BaIrO3 (P63mc) by HISS (remark: doubtful) → calculated electronic band gap 0.29 eV; vs lab value: BaIrO3 (9R, C2/m): optical gap 0.15 eV (single crystal, approximate, gap opening below the 180 K magnetic transition)